With PBEsol, we obtain for Cu4Cd2Si2Te5S3 in P1 a formation energy from the elements of -0.23 eV per atom.